Relaxed structures from a DFT study of LaCp3 adsorbed on α-cristobalite SiO2(101) with 4.9 single silanols per nm²

They can include metastable forms and reference structures, such as a clean host or a free molecule. Learned potentials proposed many of the starting structures, and made any amorphous part.

A slab (C15H31LaO64Si32), relaxed in r2SCAN+rVV10 with the first 40 atoms held:
143
Lattice="12.8567 0 0 -2.0524 12.6918 0 0 0 29" pbc="T T F"
H 7.08 2.814 5
H 3.353 5.987 5
H -0.375 9.16 5
H 8.755 12.333 5
H 1.73 0.184 5.474
H 10.859 3.357 5.474
H 7.132 6.53 5.474
H 3.405 9.703 5.474
O 5.86 1.102 6.332
O 2.133 4.275 6.332
O 11.262 7.448 6.332
O 7.535 10.621 6.332
Si 6.589 2.542 6.355
Si 2.862 5.715 6.355
Si -0.866 8.888 6.355
Si 8.264 12.061 6.355
Si 2.254 0.294 6.843
O 9.267 0.518 6.773
Si 11.383 3.467 6.843
O 5.539 3.691 6.773
Si 7.656 6.64 6.843
O 1.812 6.864 6.773
Si 3.929 9.813 6.843
O 10.941 10.037 6.773
O 0 2.816 6.898
O 9.129 5.989 6.898
O 5.402 9.162 6.898
O 1.675 12.335 6.898
Si 5.232 0.017 7.345
O 2.383 1.84 7.29
Si 1.505 3.19 7.345
O 11.512 5.013 7.29
Si 10.634 6.363 7.345
O 7.785 8.186 7.29
Si 6.907 9.536 7.345
O 4.058 11.358 7.29
O 7.806 2.577 7.414
O 4.078 5.75 7.414
O 0.351 8.923 7.414
O 9.48 12.096 7.414
Si 9.104 1.722 7.836
O 10.409 2.672 7.867
Si 5.38 4.893 7.855
O 6.681 5.849 7.862
Si 1.649 8.066 7.858
O 2.955 9.018 7.864
Si 10.775 11.238 7.854
O -0.773 12.187 7.865
O 5.259 0.617 8.846
O 1.547 3.795 8.84
O 10.663 7.004 8.825
O 6.944 10.177 8.823
O 8.867 1.13 9.314
O 5.221 4.329 9.361
O 1.449 7.517 9.366
O 10.527 10.685 9.351
O 9.268 5.286 10.229
O 5.518 8.457 10.197
Si 4.602 0.358 10.296
O 0.153 2.093 10.279
Si 0.921 3.518 10.301
Si 10.025 6.717 10.273
Si 6.286 9.879 10.257
O 1.733 11.653 10.273
O -0.11 4.717 10.634
O 8.98 7.889 10.646
O 5.239 11.057 10.615
O 3.621 1.585 10.651
Si 9.418 1.312 10.816
Si 5.714 4.524 10.893
Si 1.934 7.689 10.904
Si 11.043 10.83 10.879
O 10.875 0.643 10.957
O -0.347 10.178 10.998
O 7.19 3.912 11.131
O 3.421 7.088 11.087
O 9.563 2.863 11.234
O 5.807 6.085 11.3
O -1.683 12.373 11.348
O 5.769 0.315 11.426
Si 12.386 1.067 11.368
O 2.079 3.531 11.427
Si 8.746 4.25 11.367
O 11.195 6.727 11.387
Si 4.962 7.457 11.354
O 2.024 9.241 11.353
O 7.44 9.901 11.387
Si 1.163 10.607 11.383
Si 5.083 12.21 11.732
O 8.367 0.552 11.783
Si 3.424 2.712 11.807
O 4.683 3.728 11.841
Si -0.35 5.854 11.762
O 0.92 6.851 11.845
Si 8.75 9.032 11.77
O 10.021 10.023 11.842
O 12.47 1.837 12.791
O 8.995 4.9 12.841
O 5.127 8.205 12.794
O 1.307 11.242 12.867
H 0.98 12.136 13.023
H 9.917 4.903 13.142
O 3.23 1.985 13.235
O -0.722 5.143 13.18
H 6.004 8.171 13.2
O 8.389 8.35 13.204
O 5.064 11.51 13.219
H 8.24 11.998 13.2
H 4.759 10.593 13.267
H 6.274 1.802 13.41
H -0.322 4.282 13.354
H 8.77 7.487 13.397
H 11.949 1.462 13.522
H 9.68 1.87 13.812
H 3.937 2.032 13.896
C 8.288 12.451 14.18
C 10.035 1.112 14.497
C 6.227 1.706 14.487
H 4.661 0.135 14.814
H 4.101 9.341 14.948
C 5.357 0.855 15.225
H 7.764 3.16 15.151
C 7.016 2.424 15.405
H 6.747 9.043 15.393
C 8.646 11.796 15.374
H 8.933 10.758 15.459
La 5.821 12.357 15.601
C 4.658 9.74 15.785
C 10.205 1.276 15.89
C 6.042 9.56 16.029
C 10.604 0.035 16.43
H 10.052 2.192 16.443
C 5.616 1.062 16.595
C 6.654 2.013 16.706
C 4.111 10.455 16.867
H 3.074 10.736 16.978
C 6.342 10.158 17.271
H 5.117 0.571 17.417
H 8.778 12.533 17.469
H 7.065 2.398 17.63
H 7.312 10.179 17.745
C 5.153 10.724 17.784
H 5.05 11.239 18.73
